Calculated properties

r²SCAN+U predicts that orthorhombic perovskite CaO3V has a rms displacement along one axis at 0 K (Ca) of 0.049 Å, a rms displacement along one axis at 0 K (V) of 0.037 Å and a rms displacement along one axis at 0 K (O) of 0.056 Å.
DFT-r2SCAN predicts that BaO8P2Sn (P-3) has a rms displacement along one axis at 0 K (Ba) of 0.040 Å, a rms displacement along one axis at 0 K (Sn) of 0.032 Å, a rms displacement along one axis at 0 K (P) of 0.040 Å and a rms displacement along one axis at 0 K (O) of 0.060 Å.
DFT-r2SCAN gives AlCr3Mn2S8 (R-3m) a rms displacement along one axis at 0 K (Mn) of 0.046 Å, a rms displacement along one axis at 0 K (Al) of 0.052 Å, a rms displacement along one axis at 0 K (Cr) of 0.041 Å and a rms displacement along one axis at 0 K (S) of 0.048 Å.
DFT-r2SCAN gives O11Tb2Te4 (C2/c) a rms displacement along one axis at 0 K (Tb) of 0.032 Å, a rms displacement along one axis at 0 K (Te) of 0.034 Å and a rms displacement along one axis at 0 K (O) of 0.060 Å.